First-principles data

Si-N bond breaking by H2O, with assistance from H$_3$PO$_4$, in the water-solvated Si(OH)$_3$-N(CH$_3$)$_2$ cluster model of SiCN (3 further explicit waters, etchant at 1 mol/L, associative path) was studied in r2SCAN-D4/SMD//B3LYP-D4 (remark: this method missed its lab check; the change with temperature is unreliable; ωB97M-V's Si-N barriers are far below those from measured etch rates), where its log10(k$_{Eyring}$/s⁻¹) per bond at 80 °C with 1 mol/L etchant equals 9.6 and its log10(k$_{Eyring}$/s⁻¹) per bond at 160 °C with 1 mol/L etchant equals 10.3.
the aqueous cleavage of the Si-O bond of Si(OSi(OH)3)F2-OSi(OH)3 (a cluster model of SiO2) by water (helped by H3PO4) (3 further explicit waters, etchant at 1 mol/L, associative path) was studied in r2SCAN-D4/SMD//B3LYP-D4 (remark: this method missed its lab check; the change with temperature is unreliable), where its log10(k$_{Eyring}$/s⁻¹) per bond at 80 °C with 1 mol/L etchant equals 5.1 and its log10(k$_{Eyring}$/s⁻¹) per bond at 160 °C with 1 mol/L etchant equals 4.4.
the Ga-O bond-breaking step in the aqueous HF etching of In, Ga, Zn or Sn oxide (e.g. IGZO or ITO, modeled by the Ga(OH)$_2$(H$_2$O)-OZn(OH)(H$_2$O)$_2$ cluster) (3 further explicit waters, etchant at 1 mol/L, a path on which the metal first binds the new group) was studied in r2SCAN-D4/SMD//B3LYP-D4 (remark: this method missed its lab check; the change with temperature is unreliable; the metal has fewer neighbors than in many solids, so may react far more easily than its film; the metal may hold too few waters; ωB97M-V's barriers on metals are below measured ones; forms with a further bridge, which can be much lower, were left out), where its log10(k$_{Eyring}$/s⁻¹) per bond at 80 °C with 1 mol/L etchant equals 7.5.
the aqueous cleavage of the Sn-O bond of Sn(OH)3-OSn(OH)3 (a cluster model of SnO2) by HF2⁻ (4 further explicit waters, etchant at 1 mol/L, a path on which the metal first binds the new group) was studied in ωB97M-V/C-PCM//B3LYP-D4 (remark: this method missed its lab check; the change with temperature is unreliable; the metal has fewer neighbors than in many solids, so may react far more easily than its film; the metal may hold too few waters; ωB97M-V's barriers on metals are below measured ones; forms with a further bridge, which can be much lower, were left out), where its log10(k$_{Eyring}$/s⁻¹) per bond at 80 °C with 1 mol/L etchant equals 5.5.